Simulation summary

LaP$_2$O$_6$F (space group P$\bar{1}$) was studied in r2SCAN+rVV10, where its atomic volume equals 14 Å³ per atom.

Within r²SCAN, a (101) slab of zinc titanium oxide (Zn$_2$Ti$_3$O$_8$) (space group P$\bar{4}$) (remark: may be polar) is found to have a surface energy γ of 1.2 J/m².

strontium nickel silicide (SrNi$_4$Si) (space group Pmma) was studied in r²SCAN, where its atomic volume equals 14 Å³ per atom.

Within r2SCAN+rVV10, Cr$_2$SiOSe$_4$ (space group Pmma) is found to have an E$_{form}$ of -0.9 eV/atom.

Within r2SCAN+U, barium nickel palladium oxide (Ba$_2$NiPdO$_5$) (space group C2/m) is found to have a net spin moment of 0.0 μB per atom.

Within r2SCAN+U, copper titanium molybdenum oxide (CuTi$_2$MoO$_6$) (space group Pmma) is found to have an E$_{form}$ of -2.5 eV/atom.

yttrium indium nitride (YIn$_2$N$_3$) (space group Cmc2$_1$) was studied in r²SCAN, where its atomic volume equals 16 Å³ per atom.

The (20-1) surface of Li3YCo2Zr2N6 (space group Cm) was studied in r²SCAN (remark: may be polar), where its surface energy γ equals 0.9 J/m².

CoMnAsF (space group P4mm) was studied in r2SCAN+rVV10, where its highest magnetic moment on any atom equals 4.37 μ_B, its spontaneous magnetization equals 0.02 T, its magnitude of the spin polarization at the Fermi level equals 5 % and its lowest energy among non-FM spin configurations, referenced to FM equals -39 meV per magnetic atom.

zirconium technetium oxide (ZrTcO$_4$) (space group P2/c) was studied in a test of r2SCAN's magnetic order (no splitting calculated) (remark: not an altermagnet), where its average altermagnetic spin splitting (HSE06) equals 0.000 eV.

Within r2SCAN+rVV10, yttrium copper sulfide (YCu$_5$S$_4$) (space group Cc) is found to have a crystallographic density D$_x$ of 5.32 g/cm³, a decomposition energy (negative if stable) of 19 meV/atom and an E$_{coh}$ of 4.50 eV/atom.

In experiments on Fe(OH)3 (phase not stated), the density is 3.12 g/cm³. Within r2SCAN+U+rVV10, FeO(OH)·H$_2$O (space group P1) is found to have a crystallographic density D$_x$ of 3.21 g/cm³ and a decomposition energy (negative if stable) of 109 meV/atom.

Within r²SCAN, orthorhombic strontium molybdate(IV) is found to have an atomic volume of 13 Å³ per atom.

Within r²SCAN, Hf3MnRuAlO (space group F-43m) is found to have a G-modulus of 103 GPa and a Young's modulus of 255 GPa.

Within r2SCAN+rVV10, Al$_2$ZnGeSe$_6$ (space group Fdd2) is found to have a net spin moment of 0.0 μB per atom.

lead scandium selenide (PbSc$_2$Se$_4$) (space group Pnma) was studied in r2SCAN+rVV10, where its incompressibility equals 63 GPa.

Measurements on Ga2Te3 (defect zincblende, F-43m) find a band gap of 1.35 eV. Measurements on Ga2Te3 (α, F-43m) find a density of 5.57 g/cm³ (300 K). Ga$_2$Te$_3$ (gallium(III) telluride) (space group Cc) was studied in r2SCANh, where its calculated smallest valence-to-conduction band separation at the same k-point equals 1.71 eV, its bandgap calculated with spin–orbit coupling (SOC) equals 1.26 eV, its crystallographic density D$_x$ equals 5.42 g/cm³ and its decomposition energy (negative if stable) equals -3 meV/atom.

U2Co2Al (space group P4/mbm) was studied in r²SCAN, where its atomic volume equals 17 Å³ per atom.

silver niobium nitride (AgNbN$_2$) (space group R$\bar{3}$m) was studied in r²SCAN, where its E$_{form}$ equals -0.5 eV/atom.

HfB$_2$O$_5$ (space group P2$_1$/c) was studied in PBE0, where its net spin moment equals 0.0 μB per atom.

Within r2SCAN+rVV10, intermetallic La$_2$PdAg$_2$Bi$_4$ (space group P4/nmm) is found to have an E$_{form}$ of -0.7 eV/atom.

Within r2SCAN+rVV10, lanthanum gallium oxide (LaGa$_3$O$_6$) (space group C2/c) is found to have an E$_{form}$ of -2.6 eV/atom.

MgV4O5 (space group I4/m) was studied in r2SCAN+U, where its crystallographic density D$_x$ equals 5.15 g/cm³ and its decomposition energy (negative if stable) equals 10 meV/atom.

tantalum niobium nitride (TaNb$_2$N$_5$) (space group Cmcm) was studied in r2SCANh, where its calculated E$_g$ equals 1.8 eV.